Crystal, Case, Method, Remark, Result
β-Si₃N₄(0001) with surface densities of 6.0 nm⁻² for NH₂ and 6.0 nm⁻² for NH, "band of the C-C stretch of CH bonded to two C and Hf (mixed with the bend of CH bonded to two C and Hf; C-C stretch of CH3 bonded to C; the highest in wavenumber of 3 such; one mode per cell) at the reacting site after the step N-H* + Hf(MeCp)2Me(OMe) → N-Hf(MeCp)2(OMe)* + CH4, cell area 1.5 nm²", DFT-PBEsol, such values missed their lab check in r2SCAN+rVV10; the product may have lower forms, ν̃_harm 1496 cm-1
CH₃* on Co/Si-terminated CoSi(100) precovered with 3.4 CO/nm², surface cell area 1.17 nm², rev-vdW-DF2, -, minimum adsorbate–surface C–Si distance 1.92 Å; minimum adsorbate–surface H–Co distance 1.84 Å; largest C-H bond length inside the adsorbate 1.15 Å
Ga in place of one Ta atom 0.9 Å below the N-terminated ε-TaN(10-11) surface, -, RPBE on rescaled rev-vdW-DF2 geometries, "the same calculation in rev-vdW-DF2 missed its lab check on pure metals; metastable, as a structure with a displaced host atom lies lower", formation energy of substitutional Ga at the Ta site relative to GaH₃(g) − 3/2 H₂(g) and Ta(s) 1.13 eV; segregation energy relative to the equivalent site 3.3 Å below the surface (negative if this site is favored) -1.01 eV
GaN(0001) with 0.75 ML F (relative to top-layer Ga), "ligand transfer F* + Hacac → acac* + HF, which hands acac to a top Ga atom (originally bonded to 3 N and 3 F), 1.40 nm² surface cell", RPBE//r²SCAN+rVV10, not checked against measurements; other bonds change too; the polar slab has an unscreened field, "net reaction energy including product desorption, relative to the separated reactants -0.52 eV; energy of reaction from the isolated reactants to the adsorbed products, without desorption -1.15 eV; E_des(product) 0.63 eV"